DFT results

We ran LDA on a nanosheet of W3Se5S (remark: doubtful: it includes the strain energy of another functional's geometry) and found that its enthalpy of mixing from the two-dimensional end members WSe2 and WS2 of the same structure type is -0.278 meV/atom.

When a PdAu(11-20) slab in R-3m, rhombohedral (5.6 Å film) is calculated with LDA, the workfunction is 5.52 eV.

When a sheet of TiSn3S7Se is calculated with LDA, the electron affinity is 6.26 eV.

We ran HSE06@PBE on the (010) surface of InAlN2 in Pna21 (10.0 Å film) and found that its VBM depth below vacuum is 6.34 eV.

We ran PBEsol on Y2Sc4InGaN8 in Pm, monoclinic (remark: doubtful) and found that its electron band mass is 0.35 m0.

When a Ga5AlN6(10-10) slab in P31m, trigonal (4.8 Å film) is calculated with HSE06@PBE, the electron affinity is 3.77 eV.

We ran PBEsol on a SrIn2SbP(11-20) slab in P63mc, hexagonal (4.4 Å film) and found that its electron affinity is 3.26 eV.

We ran PBEsol on Sr3Ti2RuO9 in P-3m1, trigonal and found that its volume is 11.8 A^3/atom.

When a neutral vacant Pt site (site 3 of 4) in Pt4GeSi3 in Pm, monoclinic (32-atom cell) is calculated with PBE, the density of states within about 0.4 eV of the Fermi energy is 0.258 states/eV per atom.

We ran HSE06 on the (11-20) surface of CdZnSeTe in R3m (6.4 Å film) and found that its computed direct band gap is 2.469 eV.

When a Ru2GeSi(100) slab in P21, monoclinic (9.6 Å film) is calculated with PBEsol (remark: doubtful: it includes the strain energy of another functional's geometry), the surface energy σ is 2.07 J/m2.

When SiS2 in P42/nmc, tetragonal is calculated with PBE+D3(BJ), the computed bandgap energy is 1.54 eV.

When a HfZr2S6(0001) slab in P-3m1, trigonal (8.7 Å film) is calculated with rVV10 (remark: doubtful: it includes the strain energy of another functional's geometry), the surface energy σ is 0.76 J/m2.

When ScIn2GaO6 in P-6m2 is calculated with PBE, the electron band mass is 0.23 m0.

We ran PBE+D3(BJ) on Sc on the Mo site (site 2 of 3) in WMo3S8 in P1, triclinic (1 in 12) and found that its a-axis lattice constant is 3.184 Å, its length of lattice vector b is 5.515 Å, its length of lattice vector c is 12.01 Å, its average bond length at the dopant site (6 nearest neighbors) is 2.494 Å and its relative change in volume per atom is 0.604 %.

We ran PET-MAD-S 1.6 (machine-learned potential) on a NbTiN2(11-20) slab in P3m1, trigonal (9.6 Å film) and found that its surface energy σ is 1.59 J/m2.